Computed values

DFT (r2SCAN) gives Heusler LiNi2Ge (remark: metallic, and in good metals electrons carry most of the heat) an electronic thermal conductivity from the Wiedemann–Franz law at 300 K of 77 W m⁻¹ K⁻¹, a K/G of 3.31, a vl of 5.30 km s⁻¹, a transverse wave speed cT of 2.46 km s⁻¹, an average speed of sound of 2.77 km s⁻¹, a Debye temperature (ΘD) of 370 K and a glass limit of κ_lat of 1.1 W m⁻¹ K⁻¹.
r²SCAN+rVV10 predicts that C11H9Cl2N3O5 in P-1, #2 has a ΔEf of -0.18 eV per atom.